crystal & symmetry & system & theory & remark & electron work function [eV] \\
\hline
Ta5Rh & Cmmm & (010) surface, 20.3 Å film & MS-PBEl & - & 4.6 \\
Ni$_2$Au$_3$CuSn$_6$ & P$\bar{3}$1m, no. 162 & (11$\bar{2}$0)-oriented surface, film 3.6 angstroms in thickness & HSE12 & - & 4.7 \\
ZrNbSb & Pnma, no. 62 & (100)-oriented surface, film 7.3 angstroms in thickness & r2SCAN+SOC & - & 2.9 \\
Fe$_6$PdNi$_5$ & Cmmm, no. 65 & (010)-oriented surface, film 10.6 angstroms in thickness & HSE06 & doubtful: the run may have ended in a false, metastable or unconverged electronic or spin state & 4.2 \\
In$_4$GeS$_3$ & Pmmn, no. 59 & (001)-oriented surface, film 8.5 angstroms in thickness & r2SCAN+rVV10 & - & 4.5 \\
NiAlGe & F$\bar{4}$3m, no. 216 & (110)-oriented surface, film 9.9 angstroms in thickness & SG4 & - & 4.6 \\
CaNi2Ga2 & I4/mmm & (100) surface, 4.1 Å film & r2SCAN & - & 3.0 \\
CoNiCu$_2$ & R3m, no. 160 & (11$\bar{2}$0)-oriented surface, film 5.0 angstroms in thickness & LDA & - & 4.4 \\
Ag$_2$Te$_2$Se & C2/m, no. 12 & (010)-oriented surface, film 8.2 angstroms in thickness & LDA & - & 5.2 \\
Ca$_5$Zn$_4$Ge & P4/mmm, no. 123 & (110)-oriented surface, film 10.1 angstroms in thickness & PBEsol & - & 3.1 \\
RhPd$_4$Ni$_4$ & I4/mmm, no. 139 & (110)-oriented surface, film 16.8 angstroms in thickness & PBEsol & - & 5.1 \\
Ti$_4$NbGe$_3$ & I4/mcm, no. 140 & (101)-oriented surface, film 4.5 angstroms in thickness & HSE06 & - & 3.9 \\
Sc$_3$Ir$_2$Ga$_4$ & - & slab model of the (001) surface, approximately 14 Å thick, indexed in the unit cell of the ordered structure & v2-sregTM & - & 4.2 \\
BaY$_2$Ag$_3$ & P4/mmm, no. 123 & (110)-oriented surface, film 10.5 angstroms in thickness & EV93 & - & 2.4 \\
La$_4$CuZn & P4/mmm, no. 123 & (110)-oriented surface, film 5.2 angstroms in thickness & r2SCAN & - & 2.9 \\
Ta$_7$Mo & I4/mmm, no. 139 & (100)-oriented surface, film 9.2 angstroms in thickness & PBEsol & - & 4.8 \\